Calculated properties

1. WPt2 in C2/m: TM density of states within about 0.4 eV of the Fermi level 0.518 states/eV per atom
2. rhombohedral perovskite LaNiO3: WC density of states within about 0.4 eV of the Fermi level 0.484 states/eV per atom
3. Mo3Pt2Cu3 in P-4m2, point defect Ir_{Pt} (next to 8 Cu and 4 Mo), 1 of 8 replaced: vdW-DF3-opt1 density of states within about 0.4 eV of the Fermi level 0.684 states/eV per atom
4. Ti5Pt3 in P63/mcm, point defect Vac_{Ti}^0 (8-fold site), supercell of 32 atoms: hybrid DFT (HSE06) density of states within about 0.4 eV of the Fermi level 0.580 states/eV per atom
5. CaAu2Ge2 in I4/mmm: vdW-DF3-opt2 density of states within about 0.4 eV of the Fermi level 0.324 states/eV per atom
6. TaCo3Al2 in P4/mmm: DFT (LDA) density of states within about 0.4 eV of the Fermi level 0.590 states/eV per atom
7. Fe2Zr3Si4 in C2/m, point defect Ti_{Zr} (13-fold site), 1 of 9 replaced: r2SCAN+rVV10 density of states within about 0.4 eV of the Fermi level 0.519 states/eV per atom
8. WC-type NbN in P-6m2: TPSS density of states within about 0.4 eV of the Fermi level 0.147 states/eV per atom
9. CoNi7Si2Ge2 in Pm: WC density of states within about 0.4 eV of the Fermi level 0.458 states/eV per atom
10. Ca2Ir3ZnGa4 in P-4m2, point defect C_{i}^0, supercell of 30 atoms: hybrid DFT (HSE06) density of states within about 0.4 eV of the Fermi level 0.350 states/eV per atom
11. Be17Zr2 in R-3m, point defect Vac_{Be}^0 (12-fold site), supercell of 38 atoms: DFT (LDA) density of states within about 0.4 eV of the Fermi level 0.197 states/eV per atom
12. LiBC in P-6m2: DFT (PBEsol) density of states within about 0.4 eV of the Fermi level 0.057 states/eV per atom, shear modulus (Hill average) 122.5 GPa, Young's modulus (Hill average) 291.4 GPa, elastic constant C11 649.8 GPa, elastic constant C12 101.1 GPa, elastic constant C13 -8.69 GPa
13. Ba3La6Co2Cu in P-31m: DFT (r2SCAN) density of states within about 0.4 eV of the Fermi level 1.196 states/eV per atom, highest zone-centre vibration of the computed cell 142.2 cm⁻¹
14. HfZr2MoN4 in P3m1, C substituting for N (next to 3 Hf and 3 Mo), 1 in 16: GAM density of states within about 0.4 eV of the Fermi level 0.513 states/eV per atom
15. Cu2HfAs2 in P-3m1, point defect Si_{As}, 1 of 18 replaced: DFT (r2SCAN) density of states within about 0.4 eV of the Fermi level 0.149 states/eV per atom
16. ZrTiPd6 in P63/mmc: r2SCAN+SOC density of states within about 0.4 eV of the Fermi level 0.328 states/eV per atom, energy of mixing from TiPd3 and ZrPd3 in the P63/mmc structure 10.27 meV/atom
17. Ga5AlN5As in Cm, point defect Vac_{N}^0 (site 2 of 5), supercell of 36 atoms: hybrid DFT (HSE06) density of states within about 0.4 eV of the Fermi level 0.094 states/eV per atom
18. Pd2Ge in P31m, point defect Mn_{Ge} (site 1 of 2), 1 of 9 replaced: DFT (LDA) density of states within about 0.4 eV of the Fermi level 0.346 states/eV per atom, spin polarisation near the Fermi level 12.69 %, net spin moment of the cell 4.664 μB, largest spin moment on one atom 3.807 μB
19. anti-Th3P4-type Gd4Sb3, point defect Sn_{Sb}, 1 of 12 replaced: HISS density of states within about 0.4 eV of the Fermi level 0.273 states/eV per atom, spin polarisation near the Fermi level 92.87 %, net spin moment of the cell 123 μB, largest spin moment on one atom 7.443 μB
20. HfRhAs in Pnma: AM05 (remark: doubtful) density of states within about 0.4 eV of the Fermi level 0.252 states/eV per atom
21. YSc2GaN in P4/mmm, point defect B_{i}^0, supercell of 30 atoms: DFT (LDA) density of states within about 0.4 eV of the Fermi level 0.456 states/eV per atom
22. Cu5Sb in C2/m, point defect Bi_{Sb}, 1 of 6 replaced: hybrid DFT (HSE06) density of states within about 0.4 eV of the Fermi level 0.202 states/eV per atom
23. NiSi in Pmmn, point defect Al_{Si}, doped with 25% aluminum: DFT (PBEsol) density of states within about 0.4 eV of the Fermi level 0.219 states/eV per atom
24. A15 Ta3Pt, point defect O_{i}^0, supercell of 32 atoms: r2SCAN+D3(BJ)-ATM density of states within about 0.4 eV of the Fermi level 0.812 states/eV per atom
25. Mo7RuN8 in P3m1, point defect F_{N} (site 4 of 4), 1 of 16 replaced: hybrid DFT (HSE06) density of states within about 0.4 eV of the Fermi level 0.280 states/eV per atom
26. BaZn5 in Cmcm, Au substituting for Zn (site 2 of 3), 1 in 20: rVV10 density of states within about 0.4 eV of the Fermi level 0.422 states/eV per atom
27. ScPt7 in Fm-3m: hybrid DFT (HSE06) density of states within about 0.4 eV of the Fermi level 0.732 states/eV per atom
28. Ti4MnCu in P4/mmm, point defect Hf_{Ti} (13-fold site), 1 of 16 replaced: hybrid DFT (HSE06) density of states within about 0.4 eV of the Fermi level 0.730 states/eV per atom
29. Ca2MgCu3As4 in P-4m2, point defect Zn_{Cu} (4-fold site), 1 of 12 replaced: AM05 density of states within about 0.4 eV of the Fermi level 0.140 states/eV per atom
30. La6PtZn5 in C2/m, neutral Zn vacancy (next to 8 La, 2 Pt and 4 Zn), 36-atom cell: DFT (r2SCAN) density of states within about 0.4 eV of the Fermi level 0.834 states/eV per atom
31. TiPdZn2 in F-43m: r2SCAN+SOC density of states within about 0.4 eV of the Fermi level 0.459 states/eV per atom
32. L12 TiPt3 in Pm-3m, Ba substituting for Ti, 1 in 8: PBEsol+SOC (remark: doubtful) density of states within about 0.4 eV of the Fermi level 0.436 states/eV per atom